Computed values

Compound, Symmetry, Case, Functional, Result
GaAl2P3, P3m1, "(0001) biaxial strain, ε = -2.4%", GGA-PBEsol, lowest zone-center optical phonon frequency (negative if imaginary) 78.82 cm⁻¹; Tr(κL)/3 at 300 K 44.84 W m⁻¹ K⁻¹; lattice thermal conductivity perpendicular to the c axis at 300 K 50.07 W m⁻¹ K⁻¹; c-axis phonon thermal conductivity κph at T = 300 K 34.36 W m⁻¹ K⁻¹; average lattice thermal conductivity of the isotopically pure crystal at 300 K 46.01 W m⁻¹ K⁻¹
Cu2Ga2Se3Te, C2, +1.2% shear strain between [100] and [010], SevenNet-l3i5 (machine-learned potential), lowest zone-center optical phonon frequency (negative if imaginary) 58.28 cm⁻¹